{"formula": "Cd2Zn4SSe5", "sg": "Cm", "xc": "GW (G0W0@r2SCAN)", "computed E_gap [eV]": 2.11}
{"formula": "monoclinic Cd1 Hg5 S1 Te5", "sg": "Cm", "case": "neutral Te antisite on the Hg site (site 5 of 5), periodic cell with 36 atoms", "xc": "r2SCAN meta-GGA", "mean radial shift ⟨Δr⟩ of the defect's first neighbours (negative if inward) [Å]": 0.142, "maximum atomic displacement in the host lattice [Å]": 0.309}
{"formula": "tetragonal Ge1 Nb1 Si3 W1", "sg": "P4mm", "case": "neutral vacancy on the W sublattice, relative to the pure elements, supercell of 24 atoms", "xc": "LAK", "remark": "doubtful: it includes the strain energy of another functional's geometry", "E_form [eV]": 3.87}
{"formula": "orthorhombic lanthanum yttrium antimonide La3YSb4", "sg": "Cmmm", "case": "neutral vacancy on the La sublattice (site 1 of 2), periodic cell with 32 atoms", "xc": "GGA-PBEsol", "near-Fermi-level density of states (DOS, window half-width ≈ 0.4 eV) [states/eV per atom]": 0.467}
{"formula": "cubic Mg-Rh-Pd-Zn compound MgRhPdZn(1 1 0) surface", "sg": "F-43m", "case": "d_slab = 8.6 Å", "xc": "WC", "remark": "doubtful: it includes the strain energy of another functional's geometry", "surface energy [J/m2]": 1.60}
{"formula": "tetragonal strontium copper germanide SrCuGe(1 1 0) surface", "sg": "I41md", "case": "d_slab = 12.1 Å", "xc": "r2SCAN meta-GGA", "computed E_gap [eV]": 0.00}
{"formula": "monoclinic Fe-Pt-Co compound Fe3Pt5Co2", "sg": "P2/m", "xc": "r2SCAN meta-GGA", "density [g/cm3]": 15.23, "mean distance to the closest neighbouring atom [Å]": 2.647, "a [Å]": 6.061, "b-axis lattice constant [Å]": 3.714, "length of lattice vector c [Å]": 6.107, "lattice angle β of the conventional cell [deg]": 90.37}
{"formula": "tetragonal Ti-Mo-Cu compound Ti6MoCu(1 0 0) surface", "sg": "I4/mmm", "case": "d_slab = 4.3 Å", "xc": "EAM (force field)", "surface energy [J/m2]": 1.47}
{"formula": "In2BPAs2", "sg": "Imm2", "case": "neutral As-on-P antisite, 30-atom cell, from the pure elements", "xc": "PET-MAD-S 1.6 (machine-learned potential)", "E_form [eV]": 0.00}
{"formula": "orthorhombic Ge1 O8 Ti1 Zr2", "sg": "Cmm2", "case": "neutral vacancy on the Zr sublattice (site 2 of 2), periodic cell with 24 atoms", "xc": "vdW-DF", "computed energy gap between occupied and unoccupied states [eV]": 0.652}
{"formula": "indium chromium sulfide InCrS3", "case": "substitutional Sb on the S site (next to 1 Cr and 2 In) in a sheet, sublattice concentration 1/12", "xc": "MS0", "remark": "doubtful", "electron work function [eV]": 5.71}
{"formula": "monoclinic indium gallium aluminum phosphide In3GaAl2P6", "sg": "Pm", "case": "neutral vacancy on the P sublattice (site 6 of 6), periodic cell with 24 atoms", "xc": "r2SCAN meta-GGA", "largest atomic spin magnetic moment [μ_B]": 0.112}